Simulation summary

When ScRh3B2 (P6/mmm) is calculated with DFT-PBEsol, the volume is 12.4 Å³ per atom.